Calculated properties

GGA-PBEsol run on Ti5MoSi2 in P-4m2 finished: density of electronic states g(E) within roughly 0.2 eV on either side of the Fermi level = 1.374 states/eV per atom
GGA-PBEsol run on CoMn2Ni in P-6m2, on the lattice of CoNiPt2 (remark: doubtful: two programs disagree under PBEsol) finished: density of electronic states g(E) within roughly 0.2 eV on either side of the Fermi level = 1.290 states/eV per atom, degree of spin polarisation around E_F = -50.22 %, largest local magnetic moment (spin contribution) = 3.420 μB
r²SCAN+rVV10 run on Ge3SSe2 in Amm2, -0.8% biaxial strain in the (001) plane finished: density of electronic states g(E) within roughly 0.2 eV on either side of the Fermi level = 0.071 states/eV per atom, strain energy = 0.914 meV/atom, mean in-plane stress σ_∥ (positive = tensile) = -0.694 GPa
DFT-LDA run on InPu2Rh2 in P4/mbm finished: density of electronic states g(E) within roughly 0.2 eV on either side of the Fermi level = 2.868 states/eV per atom, degree of spin polarisation around E_F = 79.67 %, largest local magnetic moment (spin contribution) = 4.810 μB
GGA-PBEsol run on Ni5Si in Cmmm, +1.6% biaxial strain in the (001) plane finished: density of electronic states g(E) within roughly 0.2 eV on either side of the Fermi level = 1.180 states/eV per atom, degree of spin polarisation around E_F = -22.74 %, largest local magnetic moment (spin contribution) = 0.165 μB, strain energy = 3.512 meV/atom, mean in-plane stress σ_∥ (positive = tensile) = 3.402 GPa
r²SCAN run on CsCl-type RuV finished: density of electronic states g(E) within roughly 0.2 eV on either side of the Fermi level = 1.535 states/eV per atom, ⟨v_F⟩ = 3.146 10⁵ m/s, Hill-averaged shear modulus G_H = 86.88 GPa, isotropic Young's modulus in the Voigt–Reuss–Hill (VRH) scheme = 235.6 GPa, C11 = 361.3 GPa, C12 = 228.2 GPa
r²SCAN run on GaNi5P in P4/mmm, +2% biaxial strain in the (100) plane finished: density of electronic states g(E) within roughly 0.2 eV on either side of the Fermi level = 0.184 states/eV per atom, strain energy = 8.322 meV/atom, mean in-plane stress σ_∥ (positive = tensile) = 5.578 GPa
LAK run on C2Si3 in Imma, at 1.5 GPa (remark: doubtful) finished: density of electronic states g(E) within roughly 0.2 eV on either side of the Fermi level = 0.168 states/eV per atom